Q: What does PET-OMat-S (machine-learned potential) give for YNiCuZn (space group R3m, rhombohedral) (remark: without LO-TO splitting)?
A: The top zone-centre optical mode is 232 cm^-1.

Q: What does DFT-PBEsol give for CoAg7 (space group I4/mmm) (on the lattice of CoPd7) (remark: without LO-TO splitting)?
A: The top zone-centre optical mode is 252 cm^-1.

Q: What does DFT (r2SCAN) give for In3B2P4Sb (space group R3m) (remark: without LO-TO splitting)?
A: The top zone-centre optical mode is 741 cm^-1.

Q: What does SOGGA11 give for cubic antiperovskite Ca₃GeO (space group Pm-3m, cubic) (remark: without LO-TO splitting)?
A: The top zone-centre optical mode is 305 cm^-1.

Q: What does DFT-PBEsol give for TiTa₄Mo (space group C2/m, monoclinic) (under uniaxial strain of +1.5% in the [100] direction, other dimensions fixed) (remark: without LO-TO splitting)?
A: The top zone-centre optical mode is 236 cm^-1.

Q: What does vdW-DF3-opt1 give for RbBrF2 (space group R-3m) (-2.25% biaxial strain in the (0001) plane) (remark: without LO-TO splitting)?
A: The top zone-centre optical mode is 453 cm^-1.

Q: What does DFT (r2SCAN) give for TaNbPt₂Zn₈ (space group C2/m, monoclinic) (remark: without LO-TO splitting)?
A: The top zone-centre optical mode is 241 cm^-1.

Task: estimate the EAM (force field) result for Ta2CoAl3 (space group R-3m) (-0.5% uniaxial strain along [11-20]) (remark: doubtful: it relaxed to a cell whose proportions differ from the given one's by over 8%; without LO-TO splitting).
Answer: top zone-centre optical mode 454 cm^-1

Q: What does GFN1-xTB (tight binding) give for ordered Si₀.₅Ge₀.₁₂₅Sn₀.₃₇₅ (space group Pmm2, orthorhombic) (pressure: 1 GPa) (remark: without LO-TO splitting)?
A: The top zone-centre optical mode is 488 cm^-1.

Task: estimate the DFT (r2SCAN) result for BaPbF₄ (space group P4/mmm, tetragonal) (remark: without LO-TO splitting).
Answer: top zone-centre optical mode 326 cm^-1

Task: estimate the DFT-PBEsol result for FeCd₂Ag (space group P4/mmm, tetragonal) (under biaxial strain of +1% in the (001) plane) (remark: without LO-TO splitting).
Answer: top zone-centre optical mode 203 cm^-1

Task: estimate the DFT-PBEsol result for Hf₄IrAu (space group P4/mmm, tetragonal) (+3% strain applied along the [001] axis) (remark: without LO-TO splitting).
Answer: top zone-centre optical mode 174 cm^-1